Computed values

crystal & space group & case & functional & average outward movement of the atoms coordinating the defect site [Å] & largest atomic shift in the host crystal [Å] \\
\hline
tetragonal Mg2NaRbP2 & P4mm, No. 99 & neutral vacant sodium site, 24-atom cell & r²SCAN & -0.008 & 0.086 \\
cubic PtRh3 & Pm-3m, No. 221 & neutral vacant rhodium site, 32-atom cell & r²SCAN & -0.028 & 0.049 \\
kagome metal V3KSb5 & - & neutral vacant antimony site (6-fold site), 27-atom cell & r²SCAN & 0.040 & 0.086 \\
tetragonal RbCsH2 & P4/mmm, No. 123 & neutral rubidium antisite on the cesium site, 32-atom cell & r²SCAN & -0.060 & 0.060 \\